{"formula": "BaMg4GeSi2", "sg": "P4/mmm", "xc": "HSE06", "formation energy per atom [eV atom⁻¹]": -0.38}